DFT results

Experimentally, ZnGeAs2 (chalcopyrite, I-42d) has a density of 5.32 g/cm³. When ZnGeAs2 (P-4m2) is calculated with DFT (PBEsol), the volumetric mass density is 5.325 g cm⁻³, the average distance from each atom to its closest neighbor is 2.429 angstrom, the length of lattice vector a is 3.983 angstrom, the lattice parameter c is 5.658 angstrom and the shortest Zn–X distance (X any atom) is 2.415 angstrom. When Cs2Ag2SiGeO6 (C2) is calculated with DFT (PBEsol), the volumetric mass density is 5.305 g cm⁻³, the average distance from each atom to its closest neighbor is 1.958 angstrom, the length of lattice vector a is 6.218 angstrom, the lattice parameter b is 13.18 angstrom, the lattice parameter c is 5.247 angstrom and the β (conventional cell) is 99.04 °. When ScAsSe2Te (R3m, no. 160) is calculated with PBE+D3(BJ), the volumetric mass density is 5.558 g cm⁻³, the average distance from each atom to its closest neighbor is 2.728 angstrom, the length of lattice vector a is 3.859 angstrom, the lattice parameter c is 56.35 angstrom and the mean As-site bond distance (CN = 6) is 2.757 angstrom. We ran PBE+D3(BJ) on VBiS4 (P-6m2, no. 187) and found that its volumetric mass density is 5.354 g cm⁻³, its average distance from each atom to its closest neighbor is 2.569 angstrom, its length of lattice vector a is 3.408 angstrom, its lattice parameter c is 11.97 angstrom and its mean S-site bond distance (CN = 3) is 2.569 angstrom. We ran DFT (PBE) on ordered Cd0.75Zn0.25 (Pm-3m, no. 221) and found that its volumetric mass density is 7.948 g cm⁻³, its average distance from each atom to its closest neighbor is 3.098 angstrom, its length of lattice vector a is 4.382 angstrom and its mean Cd-site bond distance (CN = 12) is 3.098 angstrom. We ran PBE+D3(BJ) on PtZrP2I2 (Pm, no. 6) and found that its volumetric mass density is 7.148 g cm⁻³, its average distance from each atom to its closest neighbor is 2.615 angstrom, its length of lattice vector a is 4.245 angstrom, its lattice parameter b is 4.049 angstrom, its lattice parameter c is 8.144 angstrom and its β (conventional cell) is 92.40 °. We ran PBE+D3(BJ) on GaAlSe2Te (R3m, no. 160) and found that its volumetric mass density is 5.539 g cm⁻³, its average distance from each atom to its closest neighbor is 2.595 angstrom, its length of lattice vector a is 3.741 angstrom and its mean Al-site bond distance (CN = 6) is 2.681 angstrom. When TiNbSi4 (C2/m, no. 12) is calculated with DFT-LDA, the volumetric mass density is 4.981 g cm⁻³, the average distance from each atom to its closest neighbor is 2.474 angstrom, the length of lattice vector a is 13.55 angstrom, the lattice parameter b is 3.497 angstrom, the lattice parameter c is 7.122 angstrom and the β (conventional cell) is 90.07 °.